Simulation summary

Compound, Space group, Functional, Remark, Hole mass (harmonic mean over directions) [m_e]
HfZrO4, "P4/nbm, #125", r2SCAN, doubtful, 1.185